Computed values

face-centered cubic Au, (001)-plane biaxial strain: +3% / PBE / density of states within about 0.2 eV of the Fermi energy 0.291 states/eV per atom / mean carrier speed at the Fermi energy 13.38 10⁵ m/s / mean in-plane normal stress in the tension-positive convention 0.922 GPa